Simulation summary

DFT-r2SCAN gives monoclinic La3Si4Sn2 [C2/m, #12] an average distance from the Si site to its 3 nearest neighbors of 2.528 Å.